Simulation summary

amorphous Si77Ca9B8Zr6 oxynitride with 77% N
functional: r²SCAN+rVV10
remark: a learned potential made the glass
density: 3.077 g/cm^3
modulus of elasticity: 185 GPa
mean coordination of the cations: 4.27
avg. bond length: 1.853 Å
ΔE_f: -1.53 eV atom⁻¹